{"compound": "Na3LiTi4Ir4Sn4", "space_group": "P-43m", "method": "DFT (LDA)", "remark": "doubtful: it includes the strain energy of another functional's geometry", "ΔE_mix vs. F-43m LiTiIrSn and F-43m NaTiIrSn [meV per atom]": 5.218}
{"compound": "NaLiTi2Ir2Sn2", "space_group": "P-4m2", "method": "RPA@r²SCAN", "ΔE_mix vs. F-43m LiTiIrSn and F-43m NaTiIrSn [meV per atom]": 10.10}